DFT results

According to RPBE on r2SCAN geometries, Rh in solid solution in hexagonal Re (P6$_3$/mmc) (remark: the same calculation in r2SCAN missed its lab check on differences between solutes) has an equilibrium activation enthalpy of vacancy-assisted diffusion, with its most stable site as the zero of energy of 5.00 eV.